Q: What does ωB97X-D3(BJ) give for gaseous SnCl(NMe2) (name: chloro(dimethylamido)tin)?
A: The zero point energy (ZPE) is 2.273 eV.

Q: What does ωB97X-D3(BJ) give for gaseous Ti(O)H⁻ (triplet, anion of: hydridooxotitanium)?
A: The zero point energy (ZPE) is 0.170 eV.